{"formula": "CsOsRe2Se4Cl3", "sg": "Cc", "case": "point defect As_Se", "xc": "r2SCAN+rVV10, against HSE06's band edges", "ionisation energy of the defect's deepest level with respect to the closer band edge [eV]": 1.18, "EC − ED [eV]": 2.08, "acceptor CTL w.r.t. VBM [eV]": 1.18, "classical capture barrier height in the configuration coordinate diagram [eV]": 0.76, "acceptor-related emission peak energy [eV]": 1.09}
{"formula": "K4ZnAs2", "sg": "R-3m", "xc": "HSE06+D3", "calculated direct gap Eg^dir [eV]": 1.60, "calculated band gap including spin-orbit coupling [eV]": 1.51, "D_calc [g cm⁻³]": 2.58, "decomposition energy (negative if stable) [meV atom⁻¹]": 10}
{"formula": "ordered GeTe0.125Se0.875", "sg": "P-1", "xc": "HSE06", "calculated band gap including spin-orbit coupling [eV]": 1.27}
{"formula": "Nb12InSn3", "sg": "Pmmm", "case": "(112) surface", "xc": "r2SCAN", "electron work function [eV]": 3.93}